α-niobium dioxide, silicon on the oxygen site (SiO), on the 16f site with 3 Nb neighbours at a mean 2.04 Å by HSE06 (remark: this charge state isn't settled) => nearest-neighbour Si–O distance, charge state +6 1.67 angstrom, Si dopant offset from the lattice site at q = +6 1.73 angstrom, nearest-neighbour Si–O distance, charge state +4 1.67 angstrom, Si dopant offset from the lattice site at q = +4 1.65 angstrom, nearest-neighbour Si–O distance, charge state +1 1.73 angstrom, Si dopant offset from the lattice site at q = +1 1.51 angstrom